Formula	Space group	Case	Method	Result
Fe$_{12}$Ti$_{12}$N$_5$	F$\bar{4}$3m, #216	double counting: fixed, bands: r2scan, kelvin: 600	r2SCAN+DMFT at 600 K with a fixed double counting, paramagnetic	DMFT gap in the paramagnetic phase 0.0 eV; maximum persistent local magnetic moment along one axis in the paramagnetic state (DMFT) 0.81 μB; largest instantaneous local magnetic moment along one axis from DMFT 1.95 μB
Co$_2$B$_6$O$_{12}$F$_3$N	P3, #143	-	r2SCAN+U+rVV10	density 3.12 g/cm³; energy relative to the most stable decomposition products 24 meV per atom
Ga$_4$O$_3$	Pnnm, #58	-	r2SCAN	total magnetic moment per atom 0.00 μB/atom
WTiN$_2$	P$\bar{6}$m2, #187	-	r2SCAN	density 10.89 g/cm³; cohesive energy (E$_{coh}$) 6.71 eV per atom; electronic DOS g(E$_F$) 0.145 per eV per atom
IrNi$_2$O$_5$	Cc, #9	-	r2SCAN+U	ΔE$_f$ -0.99 eV per atom
Na17Nd11Bi8O36	Cm	-	r2SCAN+rVV10	density 6.31 g/cm³; energy relative to the most stable decomposition products 53 meV per atom
SnHg$_2$Sc	I4/mmm, #139	-	r2SCAN+rVV10	mean atomic volume 21.9 Å³/atom
Ge3N4	P-43m	(210) surface	r2SCAN	surface energy per unit area 1.78 J/m²
MgAl2SbAsSe4	R3m	-	HSE06	calculated E$_g$^dir 1.72 eV
TiYGe	Pnma, #62	-	PBEsol	total magnetic moment per atom 0.36 μB/atom
Zn3AlSb3	P42/nmc	-	r2SCAN+rVV10	density 5.38 g/cm³; energy relative to the most stable decomposition products 59 meV per atom; cohesive energy (E$_{coh}$) 2.49 eV per atom; electronic DOS g(E$_F$) 0.04 per eV per atom
Mn$_2$Sr$_2$NaAs$_3$	Cmcm, #63	-	r2SCAN	density 4.54 g/cm³; cohesive energy (E$_{coh}$) 3.40 eV per atom
WCuF$_8$	C2/c, #15	-	r2SCAN+rVV10	mean atomic volume 12.2 Å³/atom
LaFe2Ge2	I4/mmm	-	r2SCAN	mean atomic volume 18.3 Å³/atom
NiCoB	Pnma, #62	(101) facet	r2SCAN	surface energy per unit area 2.60 J/m²
KSnAs	P63mc	-	r2SCAN+rVV10	density 4.16 g/cm³; energy relative to the most stable decomposition products -36 meV per atom; cohesive energy (E$_{coh}$) 2.99 eV per atom